compound; system; theory; remark; result
amorphous In-Ga-Zn oxide (In:Ga:Zn = 1:1:4); Ga atom (bonded to 5 O at 1.83 to 2.15 Å), defect-free, quenched sample 3; r²SCAN; "such values missed their lab check; a learned potential made the glass"; "⁷¹Ga QCC (C_Q) 25.6 MHz; asymmetry η_Q of the quadrupole coupling tensor 0.71"
InGaZnO₄ (amorphous, low density, 5.53 g/cm³); "Ga atom (bonded to 4 O; to 5 O without the defect; 2.44 Å from the defect) at interstitial H (charge -1; as a hydroxyl; nearest metals Ga at 2.3 Å, Ga at 2.4 Å, Ga at 3.0 Å, Ga at 3.0 Å and Ga at 3.1 Å)"; r²SCAN; "such values missed their lab check; a learned potential made the glass; metals trap two of the electrons, and in HSE06 such forms are almost never as stable as charge +1; includes a lasting rearrangement of the glass; the sign means little, as η is near 1"; "⁷¹Ga QCC (C_Q) 24.7 MHz; asymmetry η_Q of the quadrupole coupling tensor 0.90"
amorphous indium gallium oxide with an atomic In:Ga ratio of 1:1; "Ga atom (bonded to 5 O; 2.72 Å from the defect) at an O vacancy holding two H (charge +2; as one H on metal and a hydroxyl; the missing O was bonded to 1 In and 2 Ga; nearest metals Ga at 1.6 Å, In at 2.1 Å, Ga at 2.7 Å, Ga at 3.0 Å and In at 3.2 Å)"; r²SCAN; "such values missed their lab check; a learned potential made the glass"; "⁷¹Ga QCC (C_Q) -7.7 MHz; asymmetry η_Q of the quadrupole coupling tensor 0.48"
amorphous indium gallium oxide with an atomic In:Ga ratio of 1:2; "Ga atom (bonded to 4 O; to 5 O without the defect; 3.95 Å from the defect) at an O vacancy holding one H (charge -1; as H on metal; the missing O was bonded to 2 In and 2 Ga; nearest metals Ga at 1.9 Å, Ga at 2.4 Å, In at 2.5 Å, In at 2.6 Å and In at 2.7 Å)"; HSE06 on r2SCAN geometries; "such values missed their lab check; a learned potential made the glass; metals trap two of the electrons, and in HSE06 such forms are almost never as stable as charge +1"; ⁷¹Ga QCC (C_Q) -26.8 MHz
a-Ga₂O₃; Ga atom (bonded to 4 O at 1.78 to 1.89 Å), undefected host, quenched structure no. 1; r²SCAN; "such values missed their lab check; a learned potential made the glass"; "⁷¹Ga QCC (C_Q) -23.9 MHz; asymmetry η_Q of the quadrupole coupling tensor 0.15"
amorphous phase of In-Ga-Zn-O with 2:1:1 cation stoichiometry; "Ga atom (bonded to 4 O; 3.75 Å from the defect) at an O vacancy holding two H (charge 0; as two H on metals; the missing O was bonded to 2 In and 2 Zn; nearest metals Zn at 2.0 Å, In at 2.1 Å, In at 2.2 Å, Zn at 2.5 Å and Zn at 3.4 Å)"; HSE06 on r2SCAN geometries; "such values missed their lab check; a learned potential made the glass"; ⁷¹Ga QCC (C_Q) -20.2 MHz
amorphous Ga-Zn oxide (Ga:Zn = 5:1); "Ga atom (bonded to 5 O; 3.42 Å from the defect) at an O vacancy holding one H (charge -1; as H on metal; the missing O was bonded to 3 Ga; nearest metals Ga at 1.5 Å, Ga at 1.7 Å, Ga at 2.1 Å, Ga at 3.2 Å and Ga at 3.4 Å)"; HSE06 on r2SCAN geometries; "such values missed their lab check; a learned potential made the glass; metals trap two of the electrons, and in HSE06 such forms are almost never as stable as charge +1"; ⁷¹Ga QCC (C_Q) 12.3 MHz
amorphous In-Ga-Zn oxide (In:Ga:Zn = 4:2:3); "Ga atom (bonded to 4 O; 3.32 Å from the defect) at an O vacancy (charge 0; the missing O was bonded to 3 In and 1 Zn; nearest metals In at 1.9 Å, In at 2.2 Å, Zn at 2.3 Å, In at 2.3 Å and Zn at 3.2 Å)"; r²SCAN; "such values missed their lab check; a learned potential made the glass; it may ionize in a larger cell"; "⁷¹Ga QCC (C_Q) 17.8 MHz; asymmetry η_Q of the quadrupole coupling tensor 0.63"
amorphous In-Ga-Zn oxide (In:Ga:Zn = 1:3:2); "Ga atom (bonded to 4 O; 3.93 Å from the defect) at an O vacancy holding two H (charge +2; as one H on metal and a hydroxyl; the missing O was bonded to 2 Ga and 1 Zn; nearest metals Ga at 1.7 Å, Zn at 1.9 Å, Ga at 2.5 Å, Ga at 3.1 Å and In at 3.5 Å)"; HSE06 on r2SCAN geometries; "such values missed their lab check; a learned potential made the glass"; ⁷¹Ga QCC (C_Q) 17.1 MHz
amorphous gallium zinc oxide with an atomic Ga:Zn ratio of 1:1; Ga atom (bonded to 4 O at 1.81 to 1.91 Å), undefected host, quenched structure no. 1; r2SCAN with semicore states; "such values missed their lab check; a learned potential made the glass"; ⁷¹Ga QCC (C_Q) 21.4 MHz
amorphous Ga-Zn oxide (Ga:Zn = 2:1); Ga atom (bonded to 4 O at 1.85 to 1.87 Å), defect-free, quenched sample 2; r²SCAN; "such values missed their lab check; a learned potential made the glass"; "⁷¹Ga QCC (C_Q) 12.8 MHz; asymmetry η_Q of the quadrupole coupling tensor 0.34"
amorphous phase of In-Ga-Zn-O with 1:4:1 cation stoichiometry; "Ga atom (bonded to 4 O; 1.72 Å from the defect) at an O vacancy (charge +2; the missing O was bonded to 1 In and 2 Ga; nearest metals Ga at 1.7 Å, Ga at 2.1 Å, In at 2.8 Å, Zn at 3.0 Å and Ga at 3.4 Å)"; LAK on r2SCAN geometries; "such values missed their lab check; a learned potential made the glass"; ⁷¹Ga QCC (C_Q) -15.5 MHz